formula; system; theory; remark; weight of the assigned motion in the band [%]
hydroxylated (101) face of α-cristobalite SiO2 with 4.9 OH nm⁻² present as single silanols; "band of the rock of CH3 bonded to C (the highest in wavenumber of 5 such; 3 modes per cell) at the reacting site after the step O-H* + Hf(OiPr)4 → O-Hf(OiPr)3* + iPrOH, in-plane cell area of 1.6 nm²"; r²SCAN+rVV10; the product may have lower forms; 70